Simulation summary

dried amorphous SiO2, with strained, exposed Si and 1.4 free OH per nm², reaction Si2H6 → SiH2(SiH3)* + H* (opening one of the surface's Si-O bonds), 1.45 nm² cell, gas at 10 Pa by transition-state theory on r2SCAN+rVV10 (remark: this method missed its lab check on sticking probabilities; a lower, reacted state exists; one patch of a glass that a learned potential made; the product can fall back, so it assumes a further step that takes 1 s; the slab has a lower form) => log10 of the net rate per site in s⁻¹, ignoring competing reactions (150 °C) -0.1, log10 of the net rate per site in s⁻¹, ignoring competing reactions (250 °C) -0.3, log10 of the net rate per site in s⁻¹, ignoring competing reactions (350 °C) -0.5, log10 of the net rate per site in s⁻¹, ignoring competing reactions (450 °C) -1.8
a-InGaZnO$_4$ at a low density of 5.53 g/cm³, Ga atom (neighbours O at 1.84, 1.87, 1.88 and 1.90 Å; nearest metal Zn at 3.21 Å; 4.65 Å from the defect) at an O vacancy (charge +1; the missing O was bonded to 1 In, 1 Ga and 1 Zn; nearest metals Ga at 1.9 Å, In at 2.1 Å, Zn at 2.7 Å, Zn at 2.8 Å and Zn at 3.4 Å) by LAK on r2SCAN geometries (remark: not checked against measurements; a learned potential made the glass; it may ionize in a larger cell; the isotropic part lacks core polarization; this form is never the stable one in HSE06) => isotropic ⁶⁹Ga hyperfine coupling 79.5 MHz, principal ⁶⁹Ga hyperfine value (smallest in size) 77.0 MHz, principal ⁶⁹Ga hyperfine value (middle in size) 77.3 MHz, principal ⁶⁹Ga hyperfine value (largest in size) 84.3 MHz